Relaxed structures from a DFT study of the etch step (*Ge)2(*GeH)Si(OH) + HF(g) + H2O(g) → (*Ge)2SiF(OH) + *GeH2 + H2O(g) (HF breaking the Si-Ge dimer bond, with H2O as the proton's relay) on Si0.5Ge0.5(100), with OH on each dimer's Si and H on its Ge, on alternate sides of the row

They can include metastable forms, forms that only their symmetry keeps from distorting, and reference structures, such as a clean host or a free molecule. Many lattices were held, and may come from another functional. Learned potentials proposed many of the starting structures, and made any amorphous part.

A slab (1 F, 28 Ge, 27 H, 5 O and 28 Si atoms), relaxed in r2SCAN+rVV10 with the first 32 atoms held:
89
Lattice="11.0667 0 0 0 11.0667 0 0 0 27.5" pbc="T T F"
H 3.598 0.842 6.015
H 9.121 0.841 6.005
H 4.704 1.916 6.021
H 10.257 1.954 6.036
H 0.807 3.582 6.037
H 6.372 3.599 6.017
H 1.93 4.685 6.029
H 7.483 4.721 6.046
H 9.133 6.326 6.044
H 3.584 6.371 6
H 4.724 7.489 6.036
H 10.237 7.505 6.044
H 0.831 9.102 6.049
H 6.342 9.119 6.042
H 1.928 10.234 6.017
H 7.467 10.225 6.018
Ge 2.767 0 6.959
Ge 8.3 0 6.959
Si 0 2.767 6.959
Ge 5.533 2.767 6.959
Ge 2.767 5.533 6.959
Si 8.3 5.533 6.959
Si 0 8.3 6.959
Si 5.533 8.3 6.959
Si 1.383 1.383 8.343
Ge 6.917 1.383 8.343
Si 4.15 4.15 8.343
Ge 9.683 4.15 8.343
Si 1.383 6.917 8.343
Si 6.917 6.917 8.343
Ge 4.15 9.683 8.343
Ge 9.683 9.683 8.343
Si 2.718 2.81 9.672
Si 0.048 5.517 9.705
Ge 5.54 5.529 9.726
Ge 2.757 8.277 9.746
Si 8.253 8.302 9.69
Si 5.548 11.048 9.718
Ge 0.002 0.043 9.764
Ge 8.335 2.739 9.793
Ge 4.108 1.384 10.988
Ge 9.66 6.903 10.997
Si 1.358 4.126 11.132
Si 6.942 4.163 11.076
Si 1.4 9.7 11.065
Si 9.718 1.395 11.234
Ge 4.168 6.914 11.224
Ge 6.904 9.667 11.174
Ge 5.532 2.77 12.374
Si 8.285 5.539 12.386
Ge 11.05 8.33 12.377
Si 2.77 11.049 12.372
Si 0.033 2.763 12.581
Ge 2.718 5.495 12.607
Si 5.539 8.302 12.649
Ge 8.341 11.057 12.642
Si 1.443 1.282 13.821
Si 4.081 9.757 13.849
Ge 6.825 1.425 13.941
Ge 4.198 4.074 13.949
Ge 9.654 4.237 13.886
Si 6.985 6.843 13.866
Ge 1.291 6.987 13.933
Si 9.768 9.606 13.933
Si 4.999 0.424 15.127
Ge 3.253 2.157 15.146
Si 6.056 5.054 15.106
Ge 8.817 7.758 15.136
Ge 2.255 8.881 15.139
Si 0.483 10.604 15.097
Ge 7.781 3.309 15.169
Si 10.582 6.03 15.195
H 2.823 2.5 16.597
H 8.141 2.974 16.634
H 8.378 8.186 16.557
H 2.665 8.526 16.587
O 5.367 10.941 16.647
O 11.055 11.049 16.615
O 5.691 5.449 16.706
O 0.062 5.654 16.686
H 4.788 5.737 16.879
H 0.536 0.615 17.091
H 5.865 0.47 17.215
H 10.552 5.183 17.326
H 6.911 5.867 17.866
H 7.976 6.959 18.136
F 9.512 4.505 18.425
H 8.743 5.129 18.466
O 7.658 6.106 18.459

A slab (1 F, 28 Ge, 27 H, 5 O and 28 Si atoms), relaxed in r2SCAN+rVV10 with the first 32 atoms held:
89
Lattice="11.0667 0 0 0 11.0667 0 0 0 27.5" pbc="T T F"
H 3.598 0.842 6.015
H 9.121 0.841 6.005
H 4.704 1.916 6.021
H 10.257 1.954 6.036
H 0.807 3.582 6.037
H 6.372 3.599 6.017
H 1.93 4.685 6.029
H 7.483 4.721 6.046
H 9.133 6.326 6.044
H 3.584 6.371 6
H 4.724 7.489 6.036
H 10.237 7.505 6.044
H 0.831 9.102 6.049
H 6.342 9.119 6.042
H 1.928 10.234 6.017
H 7.467 10.225 6.018
Ge 2.767 0 6.959
Ge 8.3 0 6.959
Si 0 2.767 6.959
Ge 5.533 2.767 6.959
Ge 2.767 5.533 6.959
Si 8.3 5.533 6.959
Si 0 8.3 6.959
Si 5.533 8.3 6.959
Si 1.383 1.383 8.343
Ge 6.917 1.383 8.343
Si 4.15 4.15 8.343
Ge 9.683 4.15 8.343
Si 1.383 6.917 8.343
Si 6.917 6.917 8.343
Ge 4.15 9.683 8.343
Ge 9.683 9.683 8.343
Si 2.718 2.811 9.673
Si 0.048 5.517 9.705
Ge 5.539 5.529 9.726
Ge 2.756 8.278 9.747
Si 8.253 8.303 9.689
Si 5.546 11.049 9.718
Ge 0.002 0.044 9.764
Ge 8.335 2.739 9.793
Ge 4.106 1.385 10.99
Ge 9.658 6.902 10.997
Si 1.359 4.128 11.132
Si 6.941 4.164 11.077
Si 1.4 9.701 11.066
Si 9.719 1.396 11.234
Ge 4.168 6.915 11.225
Ge 6.903 9.668 11.173
Ge 5.53 2.772 12.375
Si 8.284 5.54 12.386
Ge 11.049 8.329 12.376
Si 2.768 11.051 12.374
Si 0.033 2.764 12.582
Ge 2.718 5.496 12.61
Si 5.539 8.304 12.649
Ge 8.339 11.059 12.64
Si 1.441 1.283 13.824
Ge 6.825 1.427 13.942
Ge 9.653 4.238 13.886
Si 6.983 6.844 13.865
Ge 1.29 6.988 13.933
Si 9.764 9.605 13.929
Si 4.081 9.759 13.85
Ge 4.195 4.073 13.952
Si 5.001 0.425 15.129
Si 6.054 5.056 15.106
Ge 8.814 7.76 15.136
Ge 2.254 8.883 15.14
Si 0.476 10.602 15.096
Ge 3.252 2.155 15.15
Ge 7.781 3.313 15.169
Si 10.58 6.032 15.195
H 2.822 2.502 16.599
H 8.142 2.981 16.635
H 8.373 8.192 16.556
H 2.662 8.526 16.588
O 5.372 10.935 16.648
O 11.036 11.041 16.611
O 5.689 5.453 16.706
O 0.063 5.652 16.683
H 4.781 5.725 16.882
H 0.552 0.54 17.128
H 5.888 0.454 17.21
H 10.541 5.209 17.333
H 6.887 5.885 17.879
H 7.924 7 18.156
F 9.491 4.563 18.439
H 8.718 5.183 18.483
O 7.621 6.142 18.481

A slab (1 F, 28 Ge, 27 H, 5 O and 28 Si atoms), relaxed in r2SCAN+rVV10 with the first 32 atoms held:
89
Lattice="11.0667 0 0 0 11.0667 0 0 0 27.5" pbc="T T F"
H 3.598 0.842 6.015
H 9.121 0.841 6.005
H 4.704 1.916 6.021
H 10.257 1.954 6.036
H 0.807 3.582 6.037
H 6.372 3.599 6.017
H 1.93 4.685 6.029
H 7.483 4.721 6.046
H 9.133 6.326 6.044
H 3.584 6.371 6
H 4.724 7.489 6.036
H 10.237 7.505 6.044
H 0.831 9.102 6.049
H 6.342 9.119 6.042
H 1.928 10.234 6.017
H 7.467 10.225 6.018
Ge 2.767 0 6.959
Ge 8.3 0 6.959
Si 0 2.767 6.959
Ge 5.533 2.767 6.959
Ge 2.767 5.533 6.959
Si 8.3 5.533 6.959
Si 0 8.3 6.959
Si 5.533 8.3 6.959
Si 1.383 1.383 8.343
Ge 6.917 1.383 8.343
Si 4.15 4.15 8.343
Ge 9.683 4.15 8.343
Si 1.383 6.917 8.343
Si 6.917 6.917 8.343
Ge 4.15 9.683 8.343
Ge 9.683 9.683 8.343
Si 2.713 2.812 9.668
Si 0.046 5.515 9.704
Ge 5.547 5.527 9.735
Ge 2.759 8.277 9.746
Si 8.254 8.294 9.685
Si 5.547 11.045 9.713
Ge 0.005 0.045 9.769
Ge 8.335 2.746 9.794
Ge 4.102 1.381 10.974
Ge 9.658 6.899 10.999
Si 1.361 4.131 11.13
Si 6.962 4.174 11.098
Si 1.402 9.695 11.068
Si 9.727 1.414 11.233
Ge 4.16 6.907 11.229
Ge 6.903 9.656 11.16
Ge 5.52 2.772 12.35
Si 8.328 5.531 12.432
Ge 11.057 8.314 12.373
Si 2.775 11.047 12.37
Si 0.041 2.782 12.597
Ge 2.668 5.531 12.617
Si 5.54 8.295 12.644
Ge 8.335 11.063 12.6
Si 1.453 1.287 13.819
Si 4.068 9.732 13.846
Ge 6.798 1.394 13.893
Ge 4.169 4.078 13.912
Si 7.008 6.864 13.875
Si 9.782 9.649 13.882
Ge 9.694 4.239 13.975
Ge 1.139 6.903 13.985
Si 6.055 5.031 15.028
Si 5.005 0.395 15.108
Ge 3.273 2.146 15.14
Ge 7.756 3.251 15.125
Ge 8.832 7.857 15.124
Ge 2.223 8.828 15.085
Si 0.497 10.597 15.075
Si 10.417 5.989 15.54
H 8.277 8.437 16.476
H 2.846 2.501 16.595
H 8.012 2.886 16.61
O 5.618 5.531 16.634
H 1.259 6.343 16.624
H 2.634 8.539 16.559
O 5.442 10.948 16.632
O 11.061 11.024 16.603
F 9.212 5.339 16.715
O 0.407 5.947 16.833
H 6.125 0.409 17.059
H 0.612 0.486 17.118
H 4.937 4.992 17.055
H 8.278 5.979 17.526
H 6.624 6.087 17.463
H 7.59 7.4 17.617
O 7.475 6.485 17.958

A slab (1 F, 28 Ge, 27 H, 5 O and 28 Si atoms), relaxed in r2SCAN+rVV10 with the first 32 atoms held:
89
Lattice="11.0667 0 0 0 11.0667 0 0 0 27.5" pbc="T T F"
H 3.598 0.842 6.015
H 9.121 0.841 6.005
H 4.704 1.916 6.021
H 10.257 1.954 6.036
H 0.807 3.582 6.037
H 6.372 3.599 6.017
H 1.93 4.685 6.029
H 7.483 4.721 6.046
H 9.133 6.326 6.044
H 3.584 6.371 6
H 4.724 7.489 6.036
H 10.237 7.505 6.044
H 0.831 9.102 6.049
H 6.342 9.119 6.042
H 1.928 10.234 6.017
H 7.467 10.225 6.018
Ge 2.767 0 6.959
Ge 8.3 0 6.959
Si 0 2.767 6.959
Ge 5.533 2.767 6.959
Ge 2.767 5.533 6.959
Si 8.3 5.533 6.959
Si 0 8.3 6.959
Si 5.533 8.3 6.959
Si 1.383 1.383 8.343
Ge 6.917 1.383 8.343
Si 4.15 4.15 8.343
Ge 9.683 4.15 8.343
Si 1.383 6.917 8.343
Si 6.917 6.917 8.343
Ge 4.15 9.683 8.343
Ge 9.683 9.683 8.343
Si 2.718 2.816 9.673
Si 0.053 5.518 9.708
Ge 5.541 5.526 9.729
Ge 2.747 8.277 9.747
Si 8.256 8.3 9.691
Si 5.55 11.048 9.715
Ge 0.012 0.025 9.763
Ge 8.334 2.749 9.787
Ge 4.105 1.384 10.982
Ge 9.671 6.909 11.004
Si 1.369 4.136 11.139
Si 6.958 4.18 11.089
Si 1.388 9.674 11.094
Si 9.73 1.4 11.197
Ge 4.156 6.912 11.216
Ge 6.9 9.663 11.169
Ge 5.535 2.774 12.364
Si 8.299 5.569 12.405
Ge 11.019 8.325 12.441
Si 2.773 11.041 12.366
Ge 8.358 0.008 12.591
Si 0.045 2.75 12.554
Ge 2.701 5.525 12.641
Si 5.525 8.285 12.63
Si 1.465 1.289 13.812
Si 4.078 9.738 13.835
Ge 6.835 1.4 13.899
Ge 9.661 4.209 13.854
Si 7.027 6.922 13.866
Si 9.723 9.658 13.946
Ge 4.213 4.077 13.962
Ge 1.243 6.995 14.037
Si 6.124 5.071 15.02
Si 5.041 0.391 15.105
Ge 7.792 3.277 15.113
Si 0.465 10.642 15.087
Ge 3.308 2.102 15.151
Ge 8.87 7.799 15.162
Ge 2.243 8.92 15.165
H 1.892 4.367 15.421
Si 11.001 5.47 15.373
O 1.109 4.457 15.978
H 8.055 8.474 16.399
O 11.064 0.067 16.604
H 2.906 2.406 16.617
H 8.131 3.003 16.604
H 2.67 8.612 16.621
O 5.412 0.009 16.678
O 5.857 5.537 16.681
F 10.26 5.604 16.85
H 6.172 10.492 16.789
H 0.539 0.75 17.012
H 5.258 4.968 17.179
H 7.013 5.931 17.346
H 7.989 7.266 17.33
H 8.721 5.893 17.465
O 7.905 6.364 17.779

A slab (1 F, 28 Ge, 27 H, 5 O and 28 Si atoms), relaxed in r2SCAN+rVV10 with the first 32 atoms held:
89
Lattice="11.0667 0 0 0 11.0667 0 0 0 27.5" pbc="T T F"
H 3.598 0.842 6.015
H 9.121 0.841 6.005
H 4.704 1.916 6.021
H 10.257 1.954 6.036
H 0.807 3.582 6.037
H 6.372 3.599 6.017
H 1.93 4.685 6.029
H 7.483 4.721 6.046
H 9.133 6.326 6.044
H 3.584 6.371 6
H 4.724 7.489 6.036
H 10.237 7.505 6.044
H 0.831 9.102 6.049
H 6.342 9.119 6.042
H 1.928 10.234 6.017
H 7.467 10.225 6.018
Ge 2.767 0 6.959
Ge 8.3 0 6.959
Si 0 2.767 6.959
Ge 5.533 2.767 6.959
Ge 2.767 5.533 6.959
Si 8.3 5.533 6.959
Si 0 8.3 6.959
Si 5.533 8.3 6.959
Si 1.383 1.383 8.343
Ge 6.917 1.383 8.343
Si 4.15 4.15 8.343
Ge 9.683 4.15 8.343
Si 1.383 6.917 8.343
Si 6.917 6.917 8.343
Ge 4.15 9.683 8.343
Ge 9.683 9.683 8.343
Si 2.723 2.809 9.673
Si 0.055 5.513 9.706
Ge 5.55 5.523 9.726
Ge 2.737 8.282 9.748
Si 8.252 8.305 9.691
Si 5.547 11.049 9.719
Ge 0.009 0.023 9.761
Ge 8.325 2.761 9.791
Ge 4.112 1.387 10.993
Ge 9.663 6.9 10.993
Si 1.371 4.129 11.133
Si 6.955 4.188 11.115
Si 1.374 9.674 11.108
Si 9.722 1.399 11.182
Ge 4.159 6.912 11.187
Ge 6.902 9.668 11.176
Ge 5.536 2.778 12.387
Si 8.317 5.582 12.432
Ge 11.009 8.287 12.447
Si 2.77 11.041 12.37
Si 0.04 2.732 12.535
Ge 8.353 0.031 12.598
Ge 2.75 5.497 12.602
Si 5.509 8.284 12.615
Si 1.453 1.286 13.808
Ge 9.646 4.158 13.845
Si 4.091 9.758 13.842
Ge 6.835 1.421 13.94
Si 6.938 6.855 13.87
Si 9.748 9.669 13.931
Ge 4.223 4.085 13.975
Ge 1.335 6.981 13.963
Si 4.992 0.447 15.126
Ge 3.257 2.157 15.138
Si 0.484 10.632 15.101
Ge 7.774 3.303 15.175
Si 6.052 5.075 15.177
Si 0.029 5.439 15.216
Ge 8.117 8.471 15.2
Ge 2.265 8.909 15.156
H 7.032 9.54 15.476
O 0.959 4.362 16.035
F 10.209 6.204 16.349
H 1.788 4.658 16.427
O 0.002 0.036 16.615
H 2.86 2.435 16.607
H 8.207 2.952 16.617
H 8.56 8.016 16.589
H 2.67 8.564 16.608
O 5.264 0.109 16.725
O 5.636 5.491 16.711
H 5.962 10.537 16.905
H 0.517 0.73 17.038
H 6.406 5.587 17.313
H 8.746 5.826 17.554
O 7.989 5.628 18.126
H 8.101 6.198 18.893

A slab (1 F, 28 Ge, 27 H, 5 O and 28 Si atoms), relaxed in r2SCAN+rVV10 with the first 32 atoms held:
89
Lattice="11.0667 0 0 0 11.0667 0 0 0 27.5" pbc="T T F"
H 3.598 0.842 6.015
H 9.121 0.841 6.005
H 4.704 1.916 6.021
H 10.257 1.954 6.036
H 0.807 3.582 6.037
H 6.372 3.599 6.017
H 1.93 4.685 6.029
H 7.483 4.721 6.046
H 9.133 6.326 6.044
H 3.584 6.371 6
H 4.724 7.489 6.036
H 10.237 7.505 6.044
H 0.831 9.102 6.049
H 6.342 9.119 6.042
H 1.928 10.234 6.017
H 7.467 10.225 6.018
Ge 2.767 0 6.959
Ge 8.3 0 6.959
Si 0 2.767 6.959
Ge 5.533 2.767 6.959
Ge 2.767 5.533 6.959
Si 8.3 5.533 6.959
Si 0 8.3 6.959
Si 5.533 8.3 6.959
Si 1.383 1.383 8.343
Ge 6.917 1.383 8.343
Si 4.15 4.15 8.343
Ge 9.683 4.15 8.343
Si 1.383 6.917 8.343
Si 6.917 6.917 8.343
Ge 4.15 9.683 8.343
Ge 9.683 9.683 8.343
Si 2.722 2.809 9.671
Si 0.052 5.515 9.706
Ge 5.553 5.523 9.726
Ge 2.735 8.283 9.745
Si 8.252 8.305 9.692
Si 5.55 11.047 9.718
Ge 0.007 0.025 9.763
Ge 8.326 2.762 9.79
Ge 4.114 1.386 10.988
Ge 9.661 6.902 10.997
Si 1.366 4.125 11.129
Si 6.963 4.192 11.117
Si 1.369 9.672 11.108
Si 9.717 1.4 11.184
Ge 4.161 6.917 11.179
Ge 6.905 9.67 11.178
Ge 5.545 2.772 12.378
Si 8.322 5.582 12.445
Si 2.771 11.039 12.362
Si 0.032 2.735 12.539
Ge 11.004 8.288 12.453
Ge 8.357 0.03 12.607
Ge 2.746 5.501 12.581
Si 5.509 8.284 12.611
Si 1.444 1.273 13.8
Si 4.09 9.759 13.835
Ge 4.223 4.09 13.944
Ge 9.666 4.175 13.871
Si 6.943 6.872 13.876
Si 9.74 9.661 13.947
Ge 6.838 1.428 13.951
Ge 1.334 6.967 13.953
Si 5 0.436 15.13
Ge 3.269 2.151 15.101
Si 6.067 5.064 15.145
Ge 2.27 8.892 15.141
Si 0.489 10.613 15.107
Ge 7.786 3.308 15.192
Ge 8.094 8.491 15.228
Si 0.029 5.476 15.271
H 7 9.573 15.415
H 1.561 3.945 16.013
O 0.914 4.591 16.32
F 10.167 6.315 16.281
H 2.831 2.478 16.557
H 8.172 2.982 16.65
H 8.475 8.046 16.632
H 2.683 8.552 16.592
O 0.011 11.063 16.624
O 5.228 0.116 16.735
O 5.747 5.419 16.74
H 4.996 5.988 16.938
H 5.929 10.563 16.965
H 0.642 0.468 17.176
H 7.311 5.764 17.939
H 8.825 5.972 17.9
O 8.059 6.061 18.475

A slab (1 F, 28 Ge, 27 H, 5 O and 28 Si atoms), relaxed in r2SCAN+rVV10 with the first 32 atoms held:
89
Lattice="11.0667 0 0 0 11.0667 0 0 0 27.5" pbc="T T F"
H 3.598 0.842 6.015
H 9.121 0.841 6.005
H 4.704 1.916 6.021
H 10.257 1.954 6.036
H 0.807 3.582 6.037
H 6.372 3.599 6.017
H 1.93 4.685 6.029
H 7.483 4.721 6.046
H 9.133 6.326 6.044
H 3.584 6.371 6
H 4.724 7.489 6.036
H 10.237 7.505 6.044
H 0.831 9.102 6.049
H 6.342 9.119 6.042
H 1.928 10.234 6.017
H 7.467 10.225 6.018
Ge 2.767 0 6.959
Ge 8.3 0 6.959
Si 0 2.767 6.959
Ge 5.533 2.767 6.959
Ge 2.767 5.533 6.959
Si 8.3 5.533 6.959
Si 0 8.3 6.959
Si 5.533 8.3 6.959
Si 1.383 1.383 8.343
Ge 6.917 1.383 8.343
Si 4.15 4.15 8.343
Ge 9.683 4.15 8.343
Si 1.383 6.917 8.343
Si 6.917 6.917 8.343
Ge 4.15 9.683 8.343
Ge 9.683 9.683 8.343
Si 2.72 2.812 9.672
Si 0.05 5.518 9.706
Ge 5.535 5.53 9.725
Ge 2.755 8.275 9.747
Si 8.256 8.303 9.69
Si 5.549 11.05 9.718
Ge 0.002 0.04 9.765
Ge 8.333 2.738 9.791
Ge 4.116 1.392 10.988
Ge 9.661 6.904 10.998
Si 1.365 4.132 11.131
Si 6.934 4.159 11.071
Si 1.396 9.693 11.071
Si 9.717 1.392 11.231
Ge 4.163 6.914 11.227
Ge 6.906 9.668 11.173
Ge 5.531 2.777 12.387
Si 8.276 5.539 12.369
Ge 11.053 8.319 12.396
Si 2.776 11.05 12.359
Si 0.032 2.767 12.566
Ge 2.723 5.493 12.622
Si 5.541 8.301 12.642
Ge 8.34 11.059 12.646
Si 1.457 1.298 13.799
Si 4.087 9.762 13.836
Ge 9.636 4.228 13.857
Si 6.979 6.835 13.852
Si 9.762 9.606 13.945
Ge 6.829 1.428 13.953
Ge 4.218 4.092 13.972
Ge 1.285 6.968 13.964
Si 4.994 0.426 15.128
Ge 3.257 2.168 15.143
Ge 8.803 7.747 15.129
Ge 2.271 8.877 15.132
Si 0.513 10.607 15.052
Ge 7.783 3.317 15.176
Si 6.072 5.074 15.156
Si 10.541 5.994 15.19
H 8.311 8.123 16.549
O 0.086 0.027 16.611
H 2.804 2.482 16.593
H 8.187 2.976 16.629
H 2.672 8.576 16.592
O 5.336 10.922 16.648
O 5.781 5.449 16.742
O 10.867 5.419 16.685
H 5.115 6.117 16.932
H 0.565 0.788 16.96
H 5.699 0.484 17.279
H 0.209 6.039 17.327
H 10.634 9.886 17.745
H 9.497 8.848 17.939
F 0.846 7.252 18.28
H 0.225 8.025 18.311
O 10.344 9.132 18.307

A slab (1 F, 28 Ge, 27 H, 5 O and 28 Si atoms), relaxed in r2SCAN+rVV10 with the first 32 atoms held:
89
Lattice="11.0667 0 0 0 11.0667 0 0 0 27.5" pbc="T T F"
H 3.598 0.842 6.015
H 9.121 0.841 6.005
H 4.704 1.916 6.021
H 10.257 1.954 6.036
H 0.807 3.582 6.037
H 6.372 3.599 6.017
H 1.93 4.685 6.029
H 7.483 4.721 6.046
H 9.133 6.326 6.044
H 3.584 6.371 6
H 4.724 7.489 6.036
H 10.237 7.505 6.044
H 0.831 9.102 6.049
H 6.342 9.119 6.042
H 1.928 10.234 6.017
H 7.467 10.225 6.018
Ge 2.767 0 6.959
Ge 8.3 0 6.959
Si 0 2.767 6.959
Ge 5.533 2.767 6.959
Ge 2.767 5.533 6.959
Si 8.3 5.533 6.959
Si 0 8.3 6.959
Si 5.533 8.3 6.959
Si 1.383 1.383 8.343
Ge 6.917 1.383 8.343
Si 4.15 4.15 8.343
Ge 9.683 4.15 8.343
Si 1.383 6.917 8.343
Si 6.917 6.917 8.343
Ge 4.15 9.683 8.343
Ge 9.683 9.683 8.343
Si 2.722 2.81 9.674
Si 0.055 5.512 9.705
Ge 5.535 5.531 9.725
Ge 2.754 8.278 9.746
Si 8.254 8.304 9.687
Si 5.543 11.054 9.721
Ge 0.003 0.042 9.765
Ge 8.334 2.738 9.791
Ge 4.107 1.391 11.002
Ge 9.666 6.903 10.987
Si 1.369 4.126 11.137
Si 6.935 4.16 11.069
Si 1.399 9.699 11.071
Si 9.721 1.398 11.233
Ge 4.159 6.914 11.224
Ge 6.902 9.671 11.168
Ge 5.528 2.786 12.391
Si 8.284 5.54 12.359
Ge 11.054 8.318 12.38
Si 2.76 11.056 12.381
Si 0.044 2.759 12.581
Ge 2.725 5.491 12.625
Si 5.532 8.307 12.636
Ge 8.343 11.06 12.634
Si 1.449 1.29 13.849
Si 6.989 6.85 13.828
Si 4.08 9.761 13.845
Ge 6.825 1.419 13.942
Ge 9.652 4.24 13.855
Si 9.77 9.61 13.918
Ge 4.208 4.085 13.99
Ge 1.284 6.972 13.954
Si 5.002 0.42 15.136
Ge 7.791 3.314 15.146
Si 6.089 5.083 15.114
Ge 8.783 7.79 15.121
Ge 2.254 8.877 15.135
Si 0.484 10.603 15.103
Ge 3.259 2.163 15.18
Si 10.515 6.04 15.178
H 8.308 8.186 16.528
O 0.108 0.073 16.626
H 2.831 2.504 16.624
H 8.179 2.99 16.615
H 2.667 8.534 16.587
O 5.39 10.885 16.633
O 5.858 5.507 16.728
O 10.833 5.517 16.708
H 5.158 6.144 16.908
H 10.826 10.49 17.245
H 5.827 0.412 17.251
H 10.761 6.195 17.409
H 8.713 4.853 17.81
H 7.36 5.603 17.811
O 8.2 5.509 18.303
H 9.151 6.651 18.482
F 9.926 7.256 18.532

A slab (1 F, 28 Ge, 27 H, 5 O and 28 Si atoms), relaxed in r2SCAN+rVV10 with the first 32 atoms held:
89
Lattice="11.0667 0 0 0 11.0667 0 0 0 27.5" pbc="T T F"
H 3.598 0.842 6.015
H 9.121 0.841 6.005
H 4.704 1.916 6.021
H 10.257 1.954 6.036
H 0.807 3.582 6.037
H 6.372 3.599 6.017
H 1.93 4.685 6.029
H 7.483 4.721 6.046
H 9.133 6.326 6.044
H 3.584 6.371 6
H 4.724 7.489 6.036
H 10.237 7.505 6.044
H 0.831 9.102 6.049
H 6.342 9.119 6.042
H 1.928 10.234 6.017
H 7.467 10.225 6.018
Ge 2.767 0 6.959
Ge 8.3 0 6.959
Si 0 2.767 6.959
Ge 5.533 2.767 6.959
Ge 2.767 5.533 6.959
Si 8.3 5.533 6.959
Si 0 8.3 6.959
Si 5.533 8.3 6.959
Si 1.383 1.383 8.343
Ge 6.917 1.383 8.343
Si 4.15 4.15 8.343
Ge 9.683 4.15 8.343
Si 1.383 6.917 8.343
Si 6.917 6.917 8.343
Ge 4.15 9.683 8.343
Ge 9.683 9.683 8.343
Si 2.718 2.811 9.673
Si 0.048 5.516 9.705
Ge 5.539 5.53 9.725
Ge 2.756 8.278 9.746
Si 8.253 8.302 9.69
Si 5.546 11.049 9.718
Ge 0.002 0.044 9.764
Ge 8.334 2.739 9.793
Ge 4.108 1.385 10.988
Ge 9.659 6.902 10.996
Si 1.359 4.127 11.132
Si 6.941 4.164 11.075
Si 1.4 9.701 11.065
Si 9.719 1.396 11.234
Ge 4.167 6.915 11.225
Ge 6.904 9.669 11.173
Ge 5.532 2.771 12.373
Si 8.285 5.539 12.386
Ge 11.05 8.329 12.375
Si 2.769 11.051 12.373
Si 0.033 2.765 12.582
Ge 2.718 5.496 12.608
Si 5.54 8.303 12.648
Ge 8.341 11.059 12.641
Si 1.443 1.284 13.823
Si 4.084 9.76 13.848
Ge 6.828 1.429 13.943
Ge 4.196 4.072 13.947
Ge 9.654 4.239 13.887
Si 6.983 6.843 13.864
Ge 1.29 6.99 13.933
Si 9.767 9.606 13.928
Si 5.003 0.425 15.129
Ge 3.254 2.156 15.149
Si 6.052 5.055 15.104
Ge 8.813 7.762 15.134
Ge 2.257 8.884 15.137
Si 0.48 10.603 15.094
Ge 7.782 3.314 15.171
Si 10.579 6.035 15.194
H 2.826 2.502 16.599
H 8.143 2.981 16.636
H 8.375 8.197 16.553
H 2.665 8.53 16.586
O 5.37 10.935 16.648
O 11.043 11.042 16.611
O 5.675 5.454 16.701
O 0.059 5.655 16.684
H 4.769 5.738 16.864
H 0.562 0.536 17.128
H 5.861 0.465 17.222
H 10.528 5.229 17.337
H 6.859 5.914 17.867
H 7.889 7.036 18.142
F 9.461 4.607 18.439
H 8.69 5.229 18.478
O 7.588 6.18 18.472

A slab (1 F, 28 Ge, 25 H, 4 O and 28 Si atoms), relaxed in r2SCAN+rVV10 with the first 32 atoms held:
86
Lattice="11.0667 0 0 0 11.0667 0 0 0 27.5" pbc="T T F"
H 3.598 0.842 6.015
H 9.121 0.841 6.005
H 4.704 1.916 6.021
H 10.257 1.954 6.036
H 0.807 3.582 6.037
H 6.372 3.599 6.017
H 1.93 4.685 6.029
H 7.483 4.721 6.046
H 9.133 6.326 6.044
H 3.584 6.371 6
H 4.724 7.489 6.036
H 10.237 7.505 6.044
H 0.831 9.102 6.049
H 6.342 9.119 6.042
H 1.928 10.234 6.017
H 7.467 10.225 6.018
Ge 2.767 0 6.959
Ge 8.3 0 6.959
Si 0 2.767 6.959
Ge 5.533 2.767 6.959
Ge 2.767 5.533 6.959
Si 8.3 5.533 6.959
Si 0 8.3 6.959
Si 5.533 8.3 6.959
Si 1.383 1.383 8.343
Ge 6.917 1.383 8.343
Si 4.15 4.15 8.343
Ge 9.683 4.15 8.343
Si 1.383 6.917 8.343
Si 6.917 6.917 8.343
Ge 4.15 9.683 8.343
Ge 9.683 9.683 8.343
Si 2.723 2.809 9.673
Si 0.054 5.513 9.706
Ge 5.552 5.523 9.726
Ge 2.736 8.283 9.747
Si 8.253 8.305 9.691
Si 5.548 11.049 9.718
Ge 0.009 0.024 9.761
Ge 8.326 2.76 9.791
Ge 4.113 1.386 10.991
Ge 9.665 6.902 10.994
Si 1.37 4.128 11.132
Si 6.956 4.187 11.114
Si 1.373 9.676 11.108
Si 9.723 1.399 11.185
Ge 4.16 6.913 11.181
Ge 6.904 9.669 11.176
Ge 5.541 2.772 12.386
Si 8.316 5.582 12.43
Ge 11.011 8.287 12.448
Si 2.77 11.042 12.369
Si 0.037 2.736 12.539
Ge 8.36 0.024 12.603
Ge 2.751 5.498 12.593
Si 5.506 8.287 12.611
Si 1.452 1.287 13.809
Ge 9.653 4.174 13.85
Si 4.09 9.758 13.841
Ge 6.838 1.415 13.944
Si 6.947 6.872 13.864
Si 9.748 9.66 13.939
Ge 4.227 4.088 13.964
Ge 1.338 6.975 13.954
Si 4.992 0.444 15.125
Ge 3.262 2.16 15.13
Si 6.071 5.088 15.147
Ge 2.264 8.903 15.148
Si 0.487 10.628 15.1
Ge 7.778 3.307 15.17
Si 0.037 5.45 15.229
Ge 8.136 8.452 15.224
H 7.054 9.522 15.514
O 0.976 4.339 15.995
F 10.272 6.231 16.361
H 1.753 4.645 16.475
O 0.015 0.031 16.618
H 2.877 2.436 16.606
H 8.185 2.98 16.627
H 8.587 7.946 16.587
H 2.669 8.563 16.601
O 5.254 0.111 16.728
O 5.721 5.632 16.677
H 5.906 10.493 16.916
H 0.56 0.695 17.053
H 5.727 4.979 17.383
